We ran r2SCAN on YRh2Si (P63/mmc) and found that its cell volume per atom is 16.5 Å^3/atom.
We ran G0W0 with the Bethe-Salpeter equation (from r²SCAN) on Li4Mg24Zn8Hf3O40 (P1) and found that its calculated G0W0+BSE optical gap is 4.28 eV, its lowest direct exciton energy (G0W0+BSE) is 4.30 eV and its calculated exciton binding energy Eb accounted for in the optical band gap is 1.45 eV.